NaTl2MnCl6 (#87) by HSE06 => calculated widest DOS gap near the Fermi level EF 1.804 eV, calculated HOMO-LUMO gap 1.722 eV, highest spin moment of any atom 3.825 μB
(010) Ca3Pd2Au surface (#65), film 14.8 angstroms in thickness by MS-B86bl (remark: doubtful: it includes the strain energy of another functional's geometry) => surface energy per unit area 0.68 J/m2
B1 NaH, neutral vacancy on the sodium sublattice (VNa), 54-atom supercell by AM05 => total magnetic moment per cell 1 μB, highest spin moment of any atom 0.070 μB
Mg3Pd2Ag3 (#189), neutral vacancy on the magnesium sublattice (VMg), 24-atom supercell by HSE06 => DOS near EF (about ±0.4 eV) 0.269 states/eV per atom
beta-GaS (#194), substitutional iodine impurity at the sulfur site (IS), 1 in every 16 substituted by rVV10 => calculated widest DOS gap near the Fermi level EF 0.827 eV, calculated HOMO-LUMO gap 0.000 eV; vs experiment: undoped GaS (P63/mmc): band gap 2.5 eV
Au2AgIn2Sn (#115) by r2SCAN => a-axis lattice constant 4.670 Å, c lattice constant 6.373 Å
(11-20) Ti4GaC2As surface (#187), film 7.7 angstroms in thickness by GAM (remark: doubtful: it includes the strain energy of another functional's geometry) => surface energy per unit area 2.13 J/m2
PtSSe, atomically thin sheet by HSE06 (remark: doubtful) => ionization potential (IP) 6.98 eV
InNiBi (F-43m) by MACE-MPA-0 (machine-learned potential) => V/N 22.5 Å³/atom
Fe8N (I4/mmm), (101) surface, 8.3 Å film by HSE06 (remark: doubtful: it includes the strain energy of another functional's geometry) => surface energy per unit area 2.22 J/m2
Pt2Al (#62), substitutional zinc impurity at the aluminum site (ZnAl), 1 in every 8 substituted by HSE12 => DOS near EF (about ±0.4 eV) 0.257 states/eV per atom
CsRbMg2P2 (P4mm) by HSE06 => V/N 28.3 Å³/atom
(110) Hf2RuZn surface (#123), film 9.1 angstroms in thickness by PBEsol => surface energy per unit area 1.97 J/m2
Zr2Co2Sn (Cmmm), (110) surface, 3.7 Å film by MACE-MPA-0 (machine-learned potential) => surface energy per unit area 1.73 J/m2
(10-10) Ca2Pd6As3 surface (#189), film 18.9 angstroms in thickness by r²SCAN+SOC => DOS near EF (about ±0.2 eV) 0.308 states/eV per atom
Ba3FeSn2O9 (#164), neutral native oxygen interstitial (O_{i}), 30 atoms per supercell, pure elements as reference by HSE06 (remark: doubtful: it includes the strain energy of another functional's geometry) => formation enthalpy 1.23 eV